{"formula": "Na4TeO5", "sg": "P-1, triclinic", "case": "under biaxial strain of -2.4% in the (100) plane", "xc": "PET-OMat-S+D3(BJ) (machine-learned potential)", "energy relative to the unstrained structure [meV per atom]": 6.898, "avg. in-plane stress (+ = tension) [GPa]": -3.971}
{"formula": "CdHgZn3S5", "sg": "R3m, rhombohedral", "case": "under biaxial strain of -1.5% in the (11-20) plane", "xc": "SevenNet-0 (machine-learned potential)", "energy relative to the unstrained structure [meV per atom]": 3.027, "avg. in-plane stress (+ = tension) [GPa]": -1.414}
{"formula": "ScAlN2", "sg": "C2/m", "case": "+1.5% shear strain between [010] and [100]", "xc": "MACE-MPA-0+D3(BJ) (machine-learned potential)", "energy relative to the unstrained structure [meV per atom]": 0.818, "shear stress σs [GPa]": 1.776}
{"formula": "zinc tin nitride (ZnSnN2)", "sg": "R3m, rhombohedral", "case": "under biaxial strain of +1.5% in the (11-20) plane", "xc": "SevenNet-0 (machine-learned potential)", "energy relative to the unstrained structure [meV per atom]": 4.759, "avg. in-plane stress (+ = tension) [GPa]": 3.549}
{"formula": "Zn2InAlO5", "sg": "P6_3/mmc, hexagonal", "case": "under biaxial strain of +1% in the (0001) plane", "xc": "DFT (PBEsol)", "energy relative to the unstrained structure [meV per atom]": 1.851, "avg. in-plane stress (+ = tension) [GPa]": 2.630}
{"formula": "Zn3SSeTe", "sg": "P3m1, trigonal", "case": "(0001)-plane biaxial strain: +1.5%, cell clamped out of plane", "xc": "PET-OMat-S (machine-learned potential)", "energy relative to the unstrained structure [meV per atom]": 4.097, "avg. in-plane stress (+ = tension) [GPa]": 1.730}
{"formula": "ScSn3Si4", "sg": "Pm-3m, cubic", "case": "under biaxial strain of -1.5% in the (001) plane", "xc": "GFN1-xTB (tight binding)", "energy relative to the unstrained structure [meV per atom]": 7.923, "avg. in-plane stress (+ = tension) [GPa]": -5.083}
{"formula": "lead zirconate titanate 50/50 (Pb2ZrTiO6)", "sg": "I4mm, tetragonal", "case": "+2.4% strain applied along the [001] axis", "xc": "DFT (PBE)", "energy relative to the unstrained structure [meV per atom]": 0.218, "longitudinal stress in uniaxial tension (+) or compression (−) [GPa]": 0.164}
{"formula": "hcp nickel", "sg": "P6_3/mmc, hexagonal", "case": "(0001)-plane biaxial strain: +3%, cell clamped out of plane", "xc": "EAM (force field)", "energy relative to the unstrained structure [meV per atom]": 24.52, "avg. in-plane stress (+ = tension) [GPa]": 10.94}
{"formula": "strontium titanium oxide (SrTiO3)", "sg": "P4/mbm, tetragonal", "case": "under biaxial strain of -1.6% in the (110) plane", "xc": "rigid-ion Morse (force field)", "energy relative to the unstrained structure [meV per atom]": 5.247, "avg. in-plane stress (+ = tension) [GPa]": -4.465}
{"formula": "InGaAsSb", "sg": "R3m, rhombohedral", "case": "uniaxial strain ∥ [11-20]: +1.5%, transverse dimensions constant", "xc": "PET-MAD-S 1.6 (machine-learned potential)", "energy relative to the unstrained structure [meV per atom]": 1.904, "longitudinal stress in uniaxial tension (+) or compression (−) [GPa]": 1.401}
{"formula": "MnFeNi6", "sg": "P4/mmm, tetragonal", "case": "under biaxial strain of -0.5% in the (001) plane", "xc": "MEAM (force field)", "energy relative to the unstrained structure [meV per atom]": 0.439, "avg. in-plane stress (+ = tension) [GPa]": -1.258}